First-principles data

DFT-PBEsol run on MnPtCo3Ni3 in Amm2 finished: maximum first-shell bond length around manganese = 2.580 Å
DFT (LDA) run on AgIn5 in I4/mcm (remark: doubtful) finished: electronic density of states near the Fermi level (within about 0.4 eV) = 0.391 states/eV per atom
PET-OMAD-S (machine-learned potential) run on HfZrW2C4 in P2/m finished: minimum optical phonon frequency ω_min at the Γ point (imaginary modes negative) = -95.11 cm⁻¹
HSE06+BSE run on MgInGaSiO6 in R3 finished: n at 589 nm including e–h interaction = 1.992